Calculated properties

formula & case & method & remark & result \\
\hline
methylated a-SiO$_{2}$ (SiOCH model) with 2.8 Si-CH$_{3}$ and 1.4 OH per nm² & reaction O-H* + SnCl4 → O-SnCl3* + HCl, in-plane cell area 1.45 nm² & ωB97M-V//r²SCAN+rVV10 & r2SCAN+rVV10 missed its lab check on barriers; one patch of a glass that a learned potential made; the slab may have a lower form & activation barrier (from the adsorbed state) 0.96 eV; transition-state energy (relative to the separated reactants) 0.35 eV \\
Si & defect pair of the Si self-interstitial and substitutional Ge (Si$_\text{i}$–Ge$_\text{Si}$), charge +1, spin 1/2, about Cs symmetry, nucleus: Si with 4 Si at 2.35 to 2.46 Å and 1 Ge at 2.43 Å, 2.42 Å from the atom with the most spin & HSE & this charge is never the stable one & net spin on the atom (in its Voronoi cell) 0.040 electrons; net s spin on the atom (in its PAW sphere) 0.005 electrons; net p spin on the atom (in its PAW sphere) 0.008 electrons; net d spin on the atom (in its PAW sphere) 0.003 electrons \\